Calculated properties

Compound & Symmetry & System & Theory & Result & measured \\
\hline
monoclinic Mn$_5$O$_8$ & C2/m & gap: HSE06, wavelength: 193, thickness: 500 & an independent-particle absorption spectrum (r2SCAN+U, shifted to HSE06's gap) & calculated height of the onset of absorption above the band gap 0.03 eV; refractive index at 193 nm 1.63; birefringence at 193 nm 0.061 & - \\
Mg2SnSe4 & Pnma & gap: HSE06, wavelength: 532, thickness: 500 & an independent-particle absorption spectrum (r2SCAN, shifted to HSE06's gap) & calculated height of the onset of absorption above the band gap 0.06 eV; refractive index at 532 nm 2.84; birefringence at 532 nm 0.220 & - \\
La3YO6 & R-3 & gap: HSE06, wavelength: 589, thickness: 500 & an independent-particle absorption spectrum (r2SCAN, shifted to HSE06's gap) & calculated height of the onset of absorption above the band gap 0.34 eV; refractive index at 589 nm 1.96; birefringence at 589 nm 0.009 & - \\
orthorhombic CaTiO3 & Pnma & gap: HSE06, wavelength: 589, thickness: 500 & an independent-particle absorption spectrum (r2SCAN, shifted to HSE06's gap) & calculated height of the onset of absorption above the band gap 0.05 eV; refractive index at 589 nm 2.31; birefringence at 589 nm 0.006 & refractive index 2.34 (perovskite, natural mineral), size of the birefringence 0.017 (perovskite, at 589 nm) \\
Cu4TiSe4 & I-42m & - & an independent-particle absorption spectrum (r2SCAN+rVV10, shifted to HSE06's gap) & calculated height of the onset of absorption above the band gap 0.38 eV; birefringence at 589 nm 0.094; refractive index at 589 nm 3.65 & - \\
Cu2ZnGeSe2S2 & Pmn21 & - & an independent-particle absorption spectrum (r2SCAN, shifted to HSE06's gap) & calculated height of the onset of absorption above the band gap 0.15 eV; birefringence at 589 nm 0.188; refractive index at 589 nm 3.09 & - \\
tetragonal Ag$_2$CdSiTe$_4$ & I-42m & - & an independent-particle absorption spectrum (r2SCAN, shifted to HSE06's gap) & calculated height of the onset of absorption above the band gap 0.09 eV; birefringence at 589 nm 0.088; refractive index at 589 nm 3.46 & - \\
Fe9O10 & P-1 & gap: own, wavelength: 633, thickness: 200 & r2SCAN+U & calculated height of the onset of absorption above the band gap 0.13 eV; refractive index at 633 nm 2.12; birefringence at 633 nm 0.678 & - \\
monoclinic Mg$_2$ZnTe$_3$ & Cc & gap: HSE06, wavelength: 440, thickness: 500 & an independent-particle absorption spectrum (r2SCAN, shifted to HSE06's gap) & calculated height of the onset of absorption above the band gap 0.04 eV; refractive index at 440 nm 2.84; birefringence at 440 nm 0.031 & - \\
GdNbO4 & C2/c & - & an independent-particle absorption spectrum (r2SCAN, shifted to HSE06's gap) & calculated height of the onset of absorption above the band gap 0.13 eV & - \\
zincospiroffite (Zn$_2$Te$_3$O$_8$) & - & gap: HSE06, wavelength: 589, thickness: 500 & an independent-particle absorption spectrum (r2SCAN, shifted to HSE06's gap) & calculated height of the onset of absorption above the band gap 0.00 eV; refractive index at 589 nm 2.03; birefringence at 589 nm 0.152 & - \\
monoclinic Zn$_2$Sn$_2$As$_3$P & C2 & gap: HSE06, wavelength: 589, thickness: 500 & an independent-particle absorption spectrum (r2SCAN+rVV10, shifted to HSE06's gap) & calculated height of the onset of absorption above the band gap 0.08 eV; refractive index at 589 nm 4.14; birefringence at 589 nm 0.120 & - \\